Simulation summary

1. CaZrBi (space group I4/mmm): r²SCAN+rVV10 mean Bader basin volume (Ca) 15.4 Å³, mean Bader basin volume (Zr) 22.7 Å³, mean Bader basin volume (Bi) 45.1 Å³
2. Nb$_2$MoIn (space group P4/mmm, No. 123): r2SCAN mean Bader basin volume (Nb) 16.5 Å³, mean Bader basin volume (Mo) 18.3 Å³, mean Bader basin volume (In) 21.4 Å³
3. MgCdSeS (space group R3m, No. 160): r²SCAN+rVV10 mean Bader basin volume (Mg) 6.7 Å³, mean Bader basin volume (Cd) 21.1 Å³, mean Bader basin volume (Se) 35.3 Å³, mean Bader basin volume (S) 38.5 Å³
4. Y$_2$Zr$_3$Ir$_2$ (space group C2/m, No. 12): r2SCAN mean Bader basin volume (Y) 18.0 Å³, mean Bader basin volume (Zr) 20.5 Å³, mean Bader basin volume (Ir) 31.9 Å³
5. Ba2MgIn6 (space group P-3m1): r2SCAN mean Bader basin volume (Ba) 29.4 Å³, mean Bader basin volume (Mg) 10.1 Å³, mean Bader basin volume (In) 33.2 Å³
6. TlLa$_2$AgS$_4$ (space group Cmcm, No. 63): r²SCAN+rVV10 mean Bader basin volume (Tl) 30.8 Å³, mean Bader basin volume (Ag) 19.9 Å³, mean Bader basin volume (La) 21.1 Å³, mean Bader basin volume (S) 30.0 Å³
7. La$_2$CuInS$_5$ (space group Cmc2$_1$, No. 36): r2SCAN mean Bader basin volume (La) 20.4 Å³, mean Bader basin volume (Cu) 13.1 Å³, mean Bader basin volume (In) 15.6 Å³, mean Bader basin volume (S) 24.8 Å³
8. K$_2$GeSe$_3$ (space group P$\bar{1}$, No. 2): r²SCAN+rVV10 mean Bader basin volume (K) 22.4 Å³, mean Bader basin volume (Ge) 16.0 Å³, mean Bader basin volume (Se) 41.2 Å³
9. Ni8Zn2As (space group Immm): r2SCAN mean Bader basin volume (Ni) 11.5 Å³, mean Bader basin volume (Zn) 10.8 Å³, mean Bader basin volume (As) 13.8 Å³
10. Mo$_2$N$_3$ (space group Cm, No. 8): r2SCAN mean Bader basin volume (Mo) 10.2 Å³, mean Bader basin volume (N) 11.2 Å³
11. C$_3$H$_5$N$_{13}$O$_2$ (space group C2/c, No. 15): r²SCAN+rVV10 mean Bader basin volume (C) 6.0 Å³, mean Bader basin volume (H) 2.2 Å³, mean Bader basin volume (O) 15.0 Å³, mean Bader basin volume (N) 12.5 Å³
12. Tl$_4$PbPu$_3$O$_{12}$ (space group Im$\bar{3}$m, No. 229): r²SCAN+U mean Bader basin volume (Tl) 25.9 Å³, mean Bader basin volume (Pb) 19.5 Å³, mean Bader basin volume (Pu) 13.8 Å³, mean Bader basin volume (O) 13.8 Å³
13. La2Mn2C3 (space group C2/m): r2SCAN mean Bader basin volume (La) 20.4 Å³, mean Bader basin volume (Mn) 10.1 Å³, mean Bader basin volume (C) 13.8 Å³
14. usovite-type Ba$_2$CaCuFe$_2$F$_{14}$: r²SCAN+U mean Bader basin volume (Ba) 23.4 Å³, mean Bader basin volume (Ca) 11.3 Å³, mean Bader basin volume (Cu) 9.1 Å³, mean Bader basin volume (Fe) 7.2 Å³, mean Bader basin volume (F) 13.7 Å³
15. Mg$_2$GaSn (space group P4/mmm, No. 123): r2SCAN mean Bader basin volume (Mg) 7.3 Å³, mean Bader basin volume (Ga) 30.3 Å³, mean Bader basin volume (Sn) 39.2 Å³
16. HgB12H12 (space group C2/c): r2SCAN mean Bader basin volume (Hg) 22.4 Å³, mean Bader basin volume (B) 6.6 Å³, mean Bader basin volume (H) 10.6 Å³